Computed values

Calculations on Ca5Ga6O14 [Cmc21] with DFT-r2SCAN yield an ε∞ of 3.23, a wavenumber of the lowest optical phonon at the Γ point of 59 cm^-1 and a highest optical phonon frequency for q → 0 including the nonanalytic term of 801 cm^-1.